Ca₂AgO₆At [R3]
functional: HSE06
theoretical max. energy gap near EF: 3.024 eV
theoretical energy gap between occupied and unoccupied states: 0.445 eV

Ba₅Ag [P4/mmm]
functional: r²SCAN+SOC
density of states within about 0.2 eV of the Fermi energy: 1.296 states/eV per atom

MgLaAgIn [F-43m], (110) surface, 12.9 Å film
functional: HSE03+SOC
theoretical band gap: 0.00 eV

Sr₃CaSn₂O₈ [Amm2]
functional: WC
remark: doubtful: it includes the strain energy of another functional's geometry
E_form: -2.48 eV/atom

BaCF [C2/m], B substituting for C, 1 in 8
functional: PBEsol+D3(BJ)
total magnetic moment per cell: 1 Bohr magnetons
largest on-site spin moment: 0.487 Bohr magnetons

Gd₂AgZn (110) surface [P4/mmm], d_slab = 10.1 Å
functional: HISS
work function φ: 3.30 eV

TiNb₂C (10-10) surface [P6₃/mmc], d_slab = 8.0 Å
functional: r2SCAN
work function φ: 3.39 eV

Ba2PtSi [Amm2], (010) surface, 7.5 Å film
functional: HSE06
theoretical band gap: 0.00 eV

CoNi (001) surface [C2/m], d_slab = 7.5 Å
functional: r2SCAN
density of states within about 0.2 eV of the Fermi energy: 0.972 states/eV per atom
DOS spin polarization near EF: -71.09 %
largest on-site spin moment: 1.942 Bohr magnetons

Sn₂MnTe₄ (110) surface [C2/m], d_slab = 11.7 Å
functional: PBEsol
density of states within about 0.2 eV of the Fermi energy: 0.433 states/eV per atom
DOS spin polarization near EF: 14.20 %
largest on-site spin moment: 3.768 Bohr magnetons

Pd₅SnSe₂, sheet
functional: PBEsol
theoretical energy gap between occupied and unoccupied states: 0.000 eV

PdNi₂Al₃ [P4/mmm]
functional: r2SCAN
density of states within about 0.2 eV of the Fermi energy: 0.379 states/eV per atom

rutile PbO₂, scandium dopant on a lead site, on 1 of 8 sublattice sites
functional: LDA+U
remark: doubtful
total magnetic moment per cell: 0.012 Bohr magnetons
largest on-site spin moment: 0.002 Bohr magnetons

ScGa₄AlN₆ [P3m1], neutral vacancy on the nitrogen sublattice (site 4 of 6), cell size N_atoms = 36
functional: SCAN+rVV10
total magnetic moment per cell: 1 Bohr magnetons
largest on-site spin moment: 0.155 Bohr magnetons

Ti3VC3 [Cmcm], (001) surface, 10.8 Å film
functional: PBEsol
work function φ: 4.15 eV

AcZnPO [P4/nmm]
functional: PBEsol
remark: without LO-TO splitting
top zone-centre optical mode: 443 cm⁻¹

Ag₅Cu [P-3m1], manganese dopant on a copper site, on 1 of 4 sublattice sites
functional: MACE-MPA-0 (machine-learned potential)
ΔE_sub: 0.20 eV

TiTcPtAl [F-43m], neutral vacancy on the platinum sublattice, cell size N_atoms = 32
functional: WC
theoretical energy gap between occupied and unoccupied states: 0.000 eV

TiAuZn2 [Fm-3m], (110) surface, 4.4 Å film
functional: PBEsol
density of states within about 0.2 eV of the Fermi energy: 0.952 states/eV per atom

Au₅CuBi₄, (110) film, thickness ~12 Å, As replacing the outermost Bi atoms
functional: N12
work function φ: 4.33 eV

beta-InSe, iridium dopant on an indium site, on 1 of 16 sublattice sites
functional: MS0
remark: doubtful: it includes the strain energy of another functional's geometry
ΔE_sub: 3.08 eV

Zr₃TiMo₂N₆ [P-1], neutral vacancy on the nitrogen sublattice (next to 1 Mo, 2 Ti and 3 Zr), cell size N_atoms = 36
functional: PBEsol
density of states within about 0.4 eV of the Fermi energy: 0.456 states/eV per atom

kotulskite (PdTe) [P6₃/mmc], ruthenium dopant on a palladium site, on 1 of 16 sublattice sites
functional: PBEsol
density of states within about 0.4 eV of the Fermi energy: 0.547 states/eV per atom

YOs₂Si₂ [I4/mmm]
functional: r2SCAN
density of states within about 0.4 eV of the Fermi energy: 0.516 states/eV per atom

MgScCo₄B₄ [P4/mmm], neutral vacancy on the boron sublattice (site 1 of 2), cell size N_atoms = 40
functional: r2SCAN
remark: doubtful: the average over energy may be far from the value at the Fermi level itself, and can even change the other way
density of states within about 0.4 eV of the Fermi energy: 0.421 states/eV per atom

Ag₅Al₃ [Cm], neutral vacancy on the silver sublattice (site 1 of 4), cell size N_atoms = 32
functional: HSE06
density of states within about 0.4 eV of the Fermi energy: 0.217 states/eV per atom

BiGaO₃ [P-1], neutral oxygen self-interstitial, cell size N_atoms = 30
functional: HSE06
remark: doubtful: the cell isn't fully relaxed
theoretical max. energy gap near EF: 3.022 eV
theoretical energy gap between occupied and unoccupied states: 3.022 eV

Ga₅AlP₄As₂ (010) surface [Cm], d_slab = 5.8 Å
functional: r2SCAN
ionization potential: 5.67 eV

Ti₅Pt [P2/m]
functional: EAM (force field)
atomic volume: 17.3 Å³ per atom

Pd₆Cu₅Ge [Immm], neutral vacancy on the copper sublattice (next to 8 Pd), cell size N_atoms = 24
functional: PBEsol
density of states within about 0.4 eV of the Fermi energy: 0.312 states/eV per atom

Zr2Sn [I4/mcm], neutral Sn vacancy, 24-atom cell
functional: r2SCAN
average outward relaxation of the first-neighbor shell around the defect: -0.046 Å
maximum host-atom displacement: 0.113 Å

ScAl₂In₃N₆ [P31m]
functional: PBEsol
remark: doubtful
εs: 11.6